Simulation summary

FeSi-type RuSi (space group P2<sub>1</sub>3, cubic), F<sub>i</sub> center; DFT-HSE06; distance from the F atom to its nearest neighbour, Si (charge +1) 1.68 Å; distance from the F atom to its nearest neighbour, Si (charge 0) 1.69 Å
sinoite (Si<sub>2</sub>ON<sub>2</sub>), F<sub>O</sub> center; DFT-HSE06; distance from the F atom to its nearest neighbour, Si (charge +1) 1.78 Å; displacement of the F atom from the lattice site (charge +1) 0.06 Å; distance from the F atom to its nearest neighbour, Si (charge -1) 1.79 Å; displacement of the F atom from the lattice site (charge -1) 1.53 Å
Si<sub>2</sub>CN<sub>4</sub> (space group Aea2, orthorhombic), F<sub>i</sub> center; DFT-r2SCAN; distance from the F atom to its nearest neighbour, Si (charge -1) 1.72 Å
GeSi3 (space group P-4m2), interstitial F, an ordered alloy; DFT-HSE06; distance from the F atom to its nearest neighbour, Si (charge +1) 1.76 Å
zircon-type HfSiO<sub>4</sub>, F<sub>O</sub> center; DFT-HSE06; distance from the F atom to its nearest neighbour, Si (charge +1) 1.67 Å; displacement of the F atom from the lattice site (charge +1) 0.16 Å; distance from the F atom to its nearest neighbour, Hf (charge -1) 2.07 Å; displacement of the F atom from the lattice site (charge -1) 0.12 Å
4H-SiC (space group P6<sub>3</sub>mc, hexagonal), F<sub>C</sub> center, at the 2b Wyckoff position with 4 Si nearest neighbours, average distance 1.88 Å; DD-RSH-CAM; distance from the F atom to its nearest neighbour, Si (charge -1) 1.61 Å; displacement of the F atom from the lattice site (charge -1) 0.87 Å
β-MoSi2 (space group P6222), F on Si's site; DD-RSH-CAM (remark: this charge state isn't settled); distance from the F atom to its nearest neighbour, Si (charge -3) 1.75 Å; displacement of the F atom from the lattice site (charge -3) 0.94 Å; distance from the F atom to its nearest neighbour, Si (charge -5) 1.73 Å; displacement of the F atom from the lattice site (charge -5) 0.71 Å